Computed values

## monoclinic ordered Ge0.75Sn0.25Pb (space group Cm, monoclinic)
DFT (r2SCAN) results
remark: doubtful: the cell and its end members may not have kept one structure
E_mix (ref. Ge3Sn5 and Ge3Pb5, both Fmm2): 10.77 meV per atom